{"compound": "Ca-Au-In-Ga compound CaAuInGa", "space_group": "#36", "system": "(0 1 0) face, 5.3 Å film", "method": "PET-OMat-S (machine-learned potential)", "surface energy γ [J/m2]": 0.6}
{"compound": "calcium magnesium sulfide Ca2MgS3", "space_group": "#71", "system": "(0 0 1) face, 11.6 Å film", "method": "WC", "surface energy γ [J/m2]": 1.0}
{"compound": "RuIr4", "space_group": "I4/m", "system": "(100) surface, 6.0 Å film", "method": "r2SCAN meta-GGA", "surface energy γ [J/m2]": 3.6}
{"compound": "CaMnOS (1 0 0) surface", "space_group": "#36", "system": "9.4 Å film", "method": "PET-OMat-S (machine-learned potential)", "remark": "not the ground state", "surface energy γ [J/m2]": 0.8}
{"compound": "Pb4SnSTe4 (0 1 0) surface", "space_group": "#8", "system": "6.9 Å film", "method": "HSE06 hybrid DFT", "remark": "doubtful: it includes the strain energy of another functional's geometry", "surface energy γ [J/m2]": 0.4}
{"compound": "Ta3O7F", "space_group": "Cmmm", "system": "(010) surface, 5.3 Å film", "method": "r2SCAN+D3(BJ)", "surface energy γ [J/m2]": 1.7}
{"compound": "TiVAs", "space_group": "P4/nmm", "system": "(100) surface, 10.6 Å film", "method": "HSE06 hybrid DFT", "remark": "doubtful: it includes the strain energy of another functional's geometry", "surface energy γ [J/m2]": 2.2}
{"compound": "mercury zinc telluride HgZn2Te3", "space_group": "#156", "system": "(11-20) face, 6.6 Å film", "method": "DFT (PBEsol)", "surface energy γ [J/m2]": 0.3}
{"compound": "InAlO3", "space_group": "R3c", "system": "(11-20) surface, 10.3 Å film", "method": "r2SCAN+D3(BJ)-ATM", "remark": "doubtful: it includes the strain energy of another functional's geometry", "surface energy γ [J/m2]": 1.7}
{"compound": "Cr-Rh compound CrRh5", "space_group": "#65", "system": "(0 1 0) face, 22.4 Å film", "method": "SevenNet-l3i5 (machine-learned potential)", "surface energy γ [J/m2]": 2.1}
{"compound": "Ag2GeTe3 (1 0 0) surface", "space_group": "#44", "system": "8.9 Å film", "method": "optB88-vdW", "remark": "doubtful: it includes the strain energy of another functional's geometry", "surface energy γ [J/m2]": 0.3}
{"compound": "hafnium molybdenum silicide Hf2MoSi2", "space_group": "#127", "system": "(1 0 0) face, 9.9 Å film", "method": "PET-OMAD-S (machine-learned potential)", "surface energy γ [J/m2]": 2.6}
{"compound": "rhodium cobalt selenide Rh2CoSe6", "space_group": "#12", "system": "(1 1 0) face, 10.7 Å film", "method": "DFT (PBEsol)", "surface energy γ [J/m2]": 1.3}
{"compound": "La2Cu2O5", "space_group": "C2/m", "system": "(100) surface, 6.1 Å film", "method": "DFT (PBEsol)", "surface energy γ [J/m2]": 0.6}
{"compound": "Ta-Mn-Co compound TaMnCo2", "space_group": "#225", "system": "(1 1 0) face, 8.3 Å film", "method": "r2SCAN+rVV10", "surface energy γ [J/m2]": 3.1}
{"compound": "titanium palladium nitride Ti2PdN", "space_group": "#194", "system": "(11-20) face, 5.9 Å film", "method": "r2SCAN meta-GGA", "surface energy γ [J/m2]": 2.2}